When thermal ALD of Ru on Ru(0001) from Ru(cymene)(chd), then H2 (doses: 10 Pa for 2 s then 100 Pa for 10 s, with 5 s purges, chd: 1,3-cyclohexadiene, cymene: p-cymene) is calculated with a mean-field microkinetic model on r2SCAN+rVV10//rev-vdW-DF2 (worse than guessing on published processes) (remark: this model missed its lab check; the model has no sink for the precursor's carbon, so any that stays limits growth; no growth of Ru; that may be false, as this functional puts deposition too far uphill), the net growth per cycle (GPC) of Ru at 200 °C is 0.0077 atoms/nm².